Calculations on the reaction NbCl2* + H* → NbCl* + HCl* on Si-terminated NbSi2(10-12) with rev-vdW-DF2 yield a Nb-Cl distance in the transition state (breaking bond) of 3.30 Å, a Cl-H distance in the transition state (forming bond) of 1.43 Å, a magnitude of the transition state's imaginary frequency (rigid slab) of 116 cm-1, a net Bader charge on the adsorbate in the transition state of 0.32 e and a zero-point correction to the forward barrier of -0.07 eV.